Calculated properties

Formula; Space group; Method; Result
Mg2VBr6; C2/m; r²SCAN+U+rVV10; "hole density of states mass 15 m_e; effective density of valence states at 300 K 1.5e+21 per cm³; distance to the next valence band of its spin 0.00 eV"
Ca₃Al₃NbSi₂O₁₄; P321, No. 150; r2SCAN; formation energy -3.3 eV per atom
Fe₂Pd₃Au; P4/mmm, No. 123; r2SCAN; "elastic constant (C11) 243 GPa; elastic constant (C12) 115 GPa; elastic constant (C13) 152 GPa; elastic constant (C33) 223 GPa; elastic constant (C44) 66.8 GPa; elastic constant (C66) 29.5 GPa"
AgGeSiP₃; Cm, No. 8; r2SCAN; "bulk over shear modulus 2.07; longitudinal sound speed 5.84 km/s; transverse sound speed 3.16 km/s; mean sound speed 3.53 km/s; Debye temperature 386 K; minimum lattice thermal conductivity 0.92 W/(m K)"